Simulation summary

- amorphous InGaZnO4, Ga atom (bonded to 4 O; 3.54 Å from the defect) at an O vacancy holding one H (charge +1; as H on metal; the missing O was bonded to 3 In and 1 Zn; nearest metals Zn at 1.9 Å, In at 2.0 Å, In at 2.4 Å, In at 2.4 Å and Ga at 3.5 Å): HSE06 on r2SCAN geometries (remark: such values missed their lab check; a learned potential made the glass) nuclear quadrupole coupling constant C_Q of ⁷¹Ga -14.1 MHz
- amorphous Ga2O3, Ga atom (bonded to 4 O; 3.97 Å from the defect) at an O vacancy holding two H (charge 0; as two H on metals; the missing O was bonded to 4 Ga; nearest metals Ga at 1.8 Å, Ga at 2.1 Å, Ga at 2.2 Å, Ga at 2.3 Å and Ga at 3.2 Å): HSE06 on r2SCAN geometries (remark: such values missed their lab check; a learned potential made the glass) nuclear quadrupole coupling constant C_Q of ⁷¹Ga 11.2 MHz
- gallium zinc oxide (amorphous, 5 Ga per 1 Zn), Ga atom (bonded to 4 O; 3.33 Å from the defect) at an O vacancy (charge +2; the missing O was bonded to 3 Ga and 1 Zn; nearest metals Ga at 2.1 Å, Ga at 2.3 Å, Ga at 2.8 Å, Zn at 2.9 Å and Ga at 3.1 Å): LAK on r2SCAN geometries (remark: such values missed their lab check; a learned potential made the glass; includes a lasting rearrangement of the glass) nuclear quadrupole coupling constant C_Q of ⁷¹Ga -13.0 MHz
- amorphous phase of In-Ga-Zn-O with 1:3:2 cation stoichiometry, Ga atom (bonded to 4 O; 2.80 Å from the defect) at interstitial H (charge -1; as a hydroxyl; nearest metals Ga at 2.3 Å, Zn at 2.5 Å, Ga at 2.8 Å, Zn at 2.8 Å and Ga at 2.9 Å): HSE06 on r2SCAN geometries (remark: such values missed their lab check; a learned potential made the glass; metals trap two of the electrons, and in HSE06 such forms are almost never as stable as charge +1; the sign means little, as η is near 1) nuclear quadrupole coupling constant C_Q of ⁷¹Ga 23.2 MHz